When the gas-phase oxidative addition WCp2 + SiH2Cl2 → W(SiH2Cl)Cp2Cl is calculated with ωB97X-D3(BJ), the Hirshfeld (stockholder) charge of tungsten in the product is 0.22 e.